DFT results

the reaction Ir(CH2CHCH2)(CO)* → Ir(CO)* + CH2CHCH2* on Ir(111) by harmonic transition-state theory on rev-vdW-DF2 (remark: this method missed its lab check on barriers) => log10 k_fwd (s⁻¹) at 200 °C 6.2, log10 k_fwd (s⁻¹) at 300 °C 7.2, log10 k_fwd (s⁻¹) at 400 °C 8.0, log10 kb (s⁻¹ per site, unit coverages) at 300 °C 9.1
subsurface H_i in NiSi2(111) (Si termination), 5 H adatoms per cell (9.8 nm⁻²), the most weakly bound one moved to its preferred subsurface site no deeper than 2.58 Å while the rest remain adsorbed by rev-vdW-DF2 => maximum host displacement Δr_max due to all H atoms in the cell 0.58 Å, energy needed to deform the host lattice to accommodate all H atoms in the cell 1.05 eV
gas-phase reaction Ni(dmap)2 + HF → NiF(dmap) + Hdmap, dmap: 1-dimethylamino-2-propoxo by transition-state theory on PBE0-D3(BJ) (remark: not checked against measurements; the saddle lies below the separated products; a ground state's spin is unsure; the reactants first form a complex; the products need a change of spin; the barrier from the reactants' complex may be much higher) => common logarithm of the pseudo-unimolecular rate constant in s⁻¹ at 200 °C with the co-reactant at 100 Pa 6.5, common logarithm of the pseudo-unimolecular rate constant in s⁻¹ at 300 °C with the co-reactant at 100 Pa 5.8, common logarithm of the pseudo-unimolecular rate constant in s⁻¹ at 400 °C with the co-reactant at 100 Pa 5.4
gaseous COBr2, name: carbonyl bromide by CCSD(T)//ωB97X-D3(BJ) (remark: not checked against measurements) => adiabatic ionization energy (cation is a weakly bound complex of fragments) 10.42 eV, vertical electron affinity EA_v 0.10 eV, EA_adiab 1.84 eV, vertical electron detachment energy of the anion 3.67 eV
4H-carborundum, substitutional Mg impurity at the Si site (MgSi), 4H polytype, charge +1, spin 3/2, on the quasi-cubic site of Si, about C3v symmetry, nucleus: C with 4 Si at 1.90 to 1.92 Å, 3.15 Å from the atom with the most spin by r2SCAN on HSE06 geometries => local spin population from Voronoi analysis 0.065 electrons
gas-phase reaction SiMe3(NEtMe) → SiHMe3 + MeN=CHMe by PBE0-D3(BJ) (remark: not checked against measurements) => enthalpy of activation, ΔH‡, at T = 298 K for one step 314.1 kJ/mol, ΔS‡ (298 K, 1 bar), one step -2 J/(mol K)
aqueous [InF6]³⁻, octahedral, singlet by B3LYP-D4/C-PCM with no outer waters => In–F bond length 2.123 Å
V_O in amorphous In-Zn-O (In:Zn = 5:1 at. ratio) by HISS + transition-state theory with r2SCAN prefactors (remark: a learned potential made the glass; not checked against measurements) => σEa of the defect diffusion coefficient over samples, charge +2, 100 to 400 °C 0.30 eV
diffusion of O within the plane of the Σ3 (111)/[1-10] symmetric tilt GB of FCC Cu by DFT (r2SCAN) (remark: this method missed its lab check) => Em of interstitial O along [1-10] 0.65 eV, Em of interstitial O along [11-2] 0.65 eV
H + Mn system (two neutral atoms in free space), lowest state found, referenced to the free atoms by scalar-relativistic Hartree-Fock (remark: not checked against measurements) => interaction energy at a separation of 0.6 Å 37.61 eV, interaction energy at a separation of 0.7 Å 22.89 eV, interaction energy at a separation of 0.8 Å 14.54 eV, interaction energy at a separation of 0.9 Å 9.413 eV, interaction energy at a separation of 1 Å 5.999 eV, interaction energy at a separation of 1.1 Å 3.569 eV
non-crystalline In–Ga–Zn oxide with [In]:[Ga]:[Zn] = 2:1:1, In atom (bonded to 5 O; 2.15 Å from the defect) at an O vacancy holding one H (charge -1; as H on metal; the missing O was bonded to 1 In, 1 Ga and 1 Zn; nearest metals In at 2.2 Å, In at 2.6 Å, Ga at 3.3 Å, Zn at 3.6 Å and Ga at 3.8 Å) by DFT (r2SCAN) (remark: not checked against measurements; a learned potential made the glass; it may ionize in a larger cell; metals trap two of the electrons, and in HSE06 such forms are almost never as stable as charge +1; includes a lasting rearrangement of the glass; without the cell's charged background, about 0.2 eV higher per unit of positive charge; with the core hole its sign may differ) => In 1s BE shift (initial state only) vs. mean In BE of the defect-free film 0.45 eV, In 1s BE shift (initial state only, same atom, defective minus pristine) 0.81 eV
gas-phase bond fission of CCl2BrI yielding CCl2I + Br by r2SCAN-D4//ωB97X-D3(BJ) (remark: not checked against measurements) => BDE at 0 K 2.05 eV
zinc blende ZnSe, substitutional Mg impurity at the Zn site (MgZn), uncharged defects, concentration 1×10^20 cm^-3 by HSE06 (partly with r2SCAN force constants) + T-matrix and Boltzmann transport (remark: the same calculation in r2SCAN missed its lab check) => lattice thermal conductivity (T = 300 K, boundary mean free path Λb = 20 nm) 4.00 W/(m·K), lattice thermal conductivity (T = 300 K, boundary mean free path Λb = 100 nm) 7.81 W/(m·K), lattice thermal conductivity (T = 300 K, boundary mean free path Λb = 1000 nm) 12.7 W/(m·K)
gaseous Nb(NMe2)4, name: tetrakis(dimethylamido)niobium by binary-encounter-Bethe (BEB) theory on Hartree-Fock orbitals with an ωB97M-V threshold (remark: not checked against measurements; Hartree-Fock's electronic state may differ from DFT's) => σ_ion (total, electron impact, 8 eV) 1.31 Å², σ_ion (total, electron impact, 10 eV) 2.60 Å², σ_ion (total, electron impact, 12 eV) 4.18 Å², σ_ion (total, electron impact, 15 eV) 7.34 Å², σ_ion (total, electron impact, 20 eV) 14.9 Å², σ_ion (total, electron impact, 30 eV) 26.3 Å²
α-Al2O3 in R-3c, Ru on Al's site, in its lowest form at each charge by hybrid DFT (HSE06) (remark: the supercell may bias an open shell's anisotropy; not checked against measurements) => Fermi level above EV at which the stable charge state changes between 0 and -1, for a hydrostatic volume change of -1.5% 4.402 eV, Fermi level above EV at which the stable charge state changes between 0 and -1, for a hydrostatic volume change of +1.5% 4.326 eV, thermodynamic transition level ε(0/-1) relative to the valence band maximum under -2% biaxial strain in the (001) plane 4.359 eV, thermodynamic transition level ε(0/-1) relative to the valence band maximum under +2% biaxial strain in the (001) plane 4.120 eV, defect level E(0/-1) − Ev in the most stable orientation, uniaxially stressed along [100] to -1% strain 4.365 eV, defect level E(0/-1) − Ev in the most stable orientation, uniaxially stressed along [100] to +1% strain 4.323 eV
antipolar orthorhombic (Pbca) ZrO2 with In on 3.12% of the cation sites and Nb on 3.12% of the cation sites, stress-free, one quasi-random Zr30InNbO64 cell by HSE06 on r2SCAN+rVV10 geometries (remark: not checked against measurements) => HOMO energy relative to the polar Pca2_1 phase, anion-aligned -0.13 eV, CBO with respect to the polar Pca21 phase, aligned at the anions -0.05 eV
As in place of one Si atom 4.5 Å below the Si-terminated hexagonal MoSi2(10-11) surface by RPBE on rescaled rev-vdW-DF2 geometries (remark: the same calculation in rev-vdW-DF2 missed its lab check on pure metals) => substitution energy E_sub with AsH3 gas minus 3/2 H2 as the As reservoir and solid Si as the Si reservoir 0.60 eV
reaction Zn(C2H5)* + H* → Zn* + C2H6* on Ru(0001) precovered with 11.8 O per nm², A = 1.02 nm² by harmonic transition-state theory on optB88-vdW//rev-vdW-DF2 (remark: the same calculation in rev-vdW-DF2 missed its lab check on clean surfaces' barriers; the barrier may be too low, as DFT didn't follow the whole path; DFT didn't follow the whole path) => base-10 logarithm of the per-site forward rate constant in s⁻¹ at 200 °C and unit coverages -2.5, base-10 logarithm of the per-site forward rate constant in s⁻¹ at 300 °C and unit coverages 0.2, base-10 logarithm of the per-site forward rate constant in s⁻¹ at 400 °C and unit coverages 2.0, log10 kb (s⁻¹ per site, unit coverages) at 300 °C 0.4
dissociative electron ionisation of an isolated MoFCl5 molecule giving neutral MoFCl4, Cl⁺ and 2 outgoing electrons by ωB97M-V//ωB97X-D3(BJ) (remark: not checked against measurements; far from the other functionals) => 0 K thermochemical threshold energy 13.97 eV
the reaction CH3NH2* → CH2NH2* + H* on Si-terminated HfSi(210) (axes b < c < a) by rev-vdW-DF2 (remark: not checked against measurements) => surface reaction energy ΔE, each adsorbate in its own cell 0.70 eV
gas-phase reaction GaEtCl2 → GaCl2 + Et by a collision-limit estimate on ωB97M(2)//PBE0-D3(BJ) (remark: not checked against measurements) => maximum possible log10 k∞ at 200 °C, k∞ in s⁻¹ -14.1, maximum possible log10 k∞ at 300 °C, k∞ in s⁻¹ -8.2, maximum possible log10 k∞ at 400 °C, k∞ in s⁻¹ -4.1
Ar + Ru system (two neutral atoms in free space), screened-to-unscreened ratio of the internuclear potential, for the lowest state found by scalar-relativistic r2SCAN (remark: not checked against measurements) => V(r)/[Z₁Z₂e²/(4πε₀r)] at a separation of 0.25 Å 0.185, V(r)/[Z₁Z₂e²/(4πε₀r)] at a separation of 0.3 Å 0.147, V(r)/[Z₁Z₂e²/(4πε₀r)] at a separation of 0.35 Å 0.119, V(r)/[Z₁Z₂e²/(4πε₀r)] at a separation of 0.4 Å 0.0947, V(r)/[Z₁Z₂e²/(4πε₀r)] at a separation of 0.45 Å 0.0763, V(r)/[Z₁Z₂e²/(4πε₀r)] at a separation of 0.5 Å 0.0625
attack of HF(aq) that breaks the Si–N bond of Si(OH)3-NHSiF3 (a cluster representing silicon nitride), explicit solvation by 3 further H2O, 1 mol dm⁻³ etchant, by an associative mechanism by ωB97M-V/C-PCM//B3LYP-D4 (remark: this method missed its lab check; the change with temperature is unreliable; ωB97M-V's Si-N barriers are far below those from measured etch rates) => log₁₀(k_TST/s⁻¹) per bond (80 °C, [etchant] = 1 M) 1.3
BH adsorbed on W(110), A = 1.14 nm² by RPBE//rev-vdW-DF2 (remark: lies above a mixture of thinner and denser layers in rev-vdW-DF2) => E_form per adsorbate (mean, 2.6 nm⁻², reference states BH3(g), H2(g)) -1.77 eV, E_form per adsorbate (mean, 10.5 nm⁻², reference states BH3(g), H2(g)) -1.70 eV